Calculations on the initial uptake of RuO4 after the inhibitor trimethoxy(phenyl)silane (100 Pa; a full layer wherever it stays) on TiN(100) (bare) vs. a-Si3N4 (NH2: 4.3 nm⁻², NH: 4.3 nm⁻²) (precursor at 10 Pa) with transition-state theory on rev-vdW-DF2//r²SCAN+rVV10 (no better than guessing on published processes) (remark: this method missed its lab check on sticking probabilities; first steps on ideal surfaces, not a film's selectivity; one patch of a glass that a learned potential made; the slab has a lower form; this approach missed its lab check on selectivity; uptake on TiN(100) may be too high) yield a log10 of the uptake rate on TiN(100) over that on Si3N4 (150 °C) of 9.5 and a log10 of the uptake rate on TiN(100) over that on Si3N4 (250 °C) of 9.0.